DFT results

WC gives NaCuSe (space group P63/mmc) (remark: without LO-TO splitting) an ω_max(Γ) of 226 cm^-1.
MACE-MPA-0 (machine-learned potential) predicts that Ti4CrAlN2 (space group P-6m2) (remark: without LO-TO splitting) has an ω_max(Γ) of 504 cm^-1.
PBEsol predicts that CaCoNiSi2 (space group P42/mmc) (remark: without LO-TO splitting) has an ω_max(Γ) of 379 cm^-1.
PBEsol gives NaAg3HfO4 (space group P-43m) (remark: without LO-TO splitting) an ω_max(Γ) of 599 cm^-1.
r²SCAN+D3(BJ) predicts that C10H6O6 (space group C2/c) (at 6 GPa) (remark: without LO-TO splitting) has an ω_max(Γ) of 3371 cm^-1.
PBEsol gives CsSrBi (space group P4/nmm) (remark: without LO-TO splitting) an ω_max(Γ) of 126 cm^-1.
SevenNet-0+D3(BJ) (machine-learned potential) gives C6H6N2OS2 (space group P21) (at 0.5 GPa) (remark: doubtful: it relaxed to a cell whose proportions differ from the given one's by over 8%; without LO-TO splitting) an ω_max(Γ) of 3336 cm^-1.
LDA predicts that MnFeHfSi2 (space group I-4m2) (remark: without LO-TO splitting) has an ω_max(Γ) of 490 cm^-1.
MACE-MPA-0 (machine-learned potential) gives Hf6CrSn2 (space group P-62m) (remark: without LO-TO splitting) an ω_max(Γ) of 196 cm^-1.
PBEsol predicts that InAl5As3P3 (space group P3m1) (remark: without LO-TO splitting) has an ω_max(Γ) of 451 cm^-1.
PET-MAD-S 1.6 (machine-learned potential) gives Ga2B2P3Sb (space group R3m) (remark: without LO-TO splitting) an ω_max(Γ) of 747 cm^-1.
SevenNet-0 (machine-learned potential) gives Zn2Hf7O16 (space group R-3) (remark: without LO-TO splitting) an ω_max(Γ) of 762 cm^-1.
MACE-MPA-0 (machine-learned potential) predicts that CdHgZn3S5 (space group R3m) (remark: without LO-TO splitting) has an ω_max(Γ) of 314 cm^-1.
SevenNet-l3i5 (machine-learned potential) gives LaCoZn3 (space group Pm-3m) (remark: without LO-TO splitting) an ω_max(Γ) of 368 cm^-1.
PET-OMat-S (machine-learned potential) gives Tl2Al3P3S3 (space group Pmm2) (remark: without LO-TO splitting) an ω_max(Γ) of 435 cm^-1.
PET-OMat-S (machine-learned potential) predicts that erbium monophosphide (space group P63/mmc) (remark: without LO-TO splitting) has an ω_max(Γ) of 314 cm^-1.